DFT results

With B2GP-PLYP-D3(BJ)//ωB97X-D3(BJ), we obtain for the gas-phase dissociative electron attachment e⁻ + GaMe3(SMe2) → GaMe2(SMe2) + CH3⁻ (remark: not checked against measurements) a thermochemical onset at 0 K of 3.29 eV. Calculations on the gas-phase dissociative electron attachment e⁻ + MnCpF → MnF + Cp⁻ with r²SCAN-D4//ωB97X-D3(BJ) (remark: not checked against measurements) yield a thermochemical onset at 0 K of 1.40 eV. Calculations on an iron interstitial defect in ordered Ge₀.₂₅Si₀.₇₅ [P4̄m2] (an ordered alloy, with the pure elements as reservoirs) with rev-vdW-DF2 with HSE06 band edges (remark: a lower state may be missing; not checked against measurements) yield a defect formation energy E^f for a mid-gap Fermi level of 1.62 eV and an equilibrium charge state for a mid-gap Fermi level of 0.00 e. With r²SCAN on r²SCAN+rVV10 geometries, we obtain for a freestanding Hf₀.₅Zr₀.₅O₂ membrane with (100) faces and 6 cation layers, derived from the monoclinic P21/c polymorph (Hf and Zr in alternate planes, with 1 H2O taken up on each face per 27 Å² cell) (remark: not checked against measurements) an E_form from bulk monoclinic P21/c and free molecular H₂O at 0 K of 217.9 meV per cation. Calculations on the reaction Ru(Me-amd)2(CO)2* + O* → Ru(Me-amd)2(CO)* + CO2* on Ru(10-11) (Me-amd: N,N'-dimethylacetamidinate) with optB88-vdW//rev-vdW-DF2 (remark: this method puts whole depositions too far uphill) yield a ΔE_rxn (species adsorbed separately) of 0.40 eV. With ωB97X-D3(BJ), we obtain for gaseous GaF(OH)⁻ (singlet, anion of: fluoro(hydroxo)gallium) a Hirshfeld atomic charge of Ga of -0.11 e, a Hirshfeld atomic charge of F of -0.46 e and a Hirshfeld charge on the hydroxyl group of -0.43 e. Calculations on Sn-doped polar orthorhombic (Pca2_1) ZrO₂ with Sn on 3.12% of the cation sites and uncompensated vacancies on 1.56% of the O sites (stress-free, one quasi-random Zr31SnO63 cell, uniform polarization reversal with oxygen crossing the cation planes, through Pbcm) with LDA (remark: not checked against measurements) yield a polarization reversal barrier of 121.7 meV per formula unit, an end-point energy difference of the switching path (final minus initial) at fixed dopant arrangement of -0.1 meV per formula unit and a ½ΔP on switching, c-axis component of 65.6 μC cm⁻². Calculations on In₂Sr₄N [I4₁/amd] (r2SCAN structure) with HSE06 + Boltzmann transport with a constant relaxation time (remark: the same calculation in r2SCAN missed its lab check on Hall coefficients for a constant mean free path; so anisotropic that a polycrystal's value can lie far from the mean) yield a weak-field ordinary Hall coefficient at 295 K with the magnetic field along the a axis of 22.1 ×10⁻¹⁰ m³/C, an ordinary weak-field Hall coefficient at 295 K with the field along the c axis (negative for electron-like carriers) of 5.76 ×10⁻¹⁰ m³/C and an ordinary ⟨RH⟩ (295 K, B → 0, orientation average) of 16.6 ×10⁻¹⁰ m³/C. Calculations on BH₂Cl* → BHCl* + H* on W(110) with optB88-vdW//rev-vdW-DF2 (remark: not checked against measurements) yield a ΔE_rxn (species adsorbed separately) of -0.01 eV. Calculations on fluorine substituting for oxygen in amorphous In₂O₃ (at an O site originally bonded to In at 2.10 Å, In at 2.18 Å, In at 2.21 Å, In at 2.22 Å) with DD-PBE0 (remark: a learned potential made the glass; not checked against measurements; one site in one model; includes a lasting rearrangement of the glass) yield a transition level ε(−1/+1) measured down from the CBM of -0.78 eV. With HSE06-D3(BJ) on r²SCAN+rVV10 geometries, we obtain for a vertical stack of monolayer GaS (top) and polar monolayer CuInP₂S₆ (bottom) (√3×√3 on 1×1 cells, rotated by 30°, the polar layer strained to fit, as the polar layer's dipole switches from away from GaS to toward it) (remark: not checked against measurements) an ESP step change (top-side vacuum minus bottom-side vacuum) of 1.087 V. Calculations on an In atom (bonded to 5 O at 2.06 to 2.28 Å) in amorphous In-Ga-Zn-O (In:Ga:Zn = 2:1:2) (defect-free, quenched sample 4) with r²SCAN with semicore states (remark: such values missed their lab check, which had only other elements; a learned potential made the glass) yield a ¹¹⁵In nuclear quadrupole coupling constant (C_Q) of 270 MHz. Calculations on an ordered monolayer of the sulfonic acid C18H38O3S (R-SO3H → RSO3* + H*, R = octadecyl, H* on a surface anion) on bare anatase TiO2(101) (2.58 molecules per nm², 1 per cell) with r²SCAN+rVV10 on rev-vdW-DF2 geometries (remark: not checked against measurements) yield an energy change per molecule on reaction of the gas with the uncoated surface (negative if energy is released) of -3.58 eV. With ωB97X-D3(BJ), we obtain for gaseous BH2Br⁺ (doublet, cation of: bromoborane) a B(center)–H(ligand) distance of 1.197 Å, a B–Br separation of 1.881 Å, a bond angle ∠(Br–B–H) of 116 deg and a H–B–H interatomic angle of 129 deg. Calculations on the fragmentation Ta(HBr)NBr(a) → TaNBr(a) + HBr(a) on (101̄1)-oriented ε-TaN with nitrogen termination with harmonic transition-state theory on optB88-vdW//rev-vdW-DF2 (remark: the same calculation in rev-vdW-DF2 missed its lab check on barriers) yield a log10 of the rate constant of the forward reaction in s⁻¹ at 200 °C of 9.9, a log10 of the rate constant of the forward reaction in s⁻¹ at 300 °C of 10.4, a log10 of the rate constant of the forward reaction in s⁻¹ at 400 °C of 10.8 and a log10 of the site-normalized backward rate constant in s⁻¹ at unit coverages, 300 °C of 7.8. With HSE06-D3(BJ)//r²SCAN+rVV10, we obtain for the reaction O-H* + MoCl5 → O-MoCl4* + HCl at a full inhibitor layer of hexanethiol (bound by HexSH + OH* → C6H13S* + H2O; 4.5 per nm²), less one molecule per cell, on amorphous Al2O3 with 7.2 OH per nm² (1.11 nm² cell) (remark: not checked against measurements; one patch of a glass that a learned potential made; the slab has a lower form) a ΔETS (vs. separated reactants) of 0.62 eV, an energy barrier with respect to the adsorbed state of 1.53 eV, an inhibitor-induced shift in transition-state energy (inhibited minus uninhibited surface, each at its best site) of 2.06 eV, a reaction energy from the separated reactants to the adsorbed products of -0.56 eV and a ΔE_rxn (separated reactants → separated products) of -0.25 eV.